{"formula": "surface reaction Mo(PF2)2(PF3)3_ads → Mo(PF2)2(PF3)2_ads + PF3_ads over Mo(110)", "xc": "rev-vdW-DF2", "remark": "the barrier may be too low, as DFT didn't follow the whole path", "molybdenum-phosphorus distance in the activated complex (bond being broken) [Å]": 3.60, "TS imaginary mode frequency with a frozen slab (absolute value) [cm-1]": 20, "net charge on the adsorbate at the saddle point (Bader partitioning) [e]": -1.85, "ZPE(TS) − ZPE(reactant state) [eV]": -0.02}